DFT results

O_i point defect near the interface of a-Al2O3 on a-In3GaZn2O8 (1.5 Å from interface 2 in a-Al2O3, bonded to 2 O for q = +2 and to 2 Al + 1 Ga for q = -2) was studied in TASK (remark: one site in one model; the glass itself may hold the carrier; the defect moves or rebonds away from this site; its depth differs with its charge; the same calculation in HSE06 missed its lab check), where its 0/-2 CTL referenced to the VBM of amorphous In3GaZn2O8 equals 0.44 eV.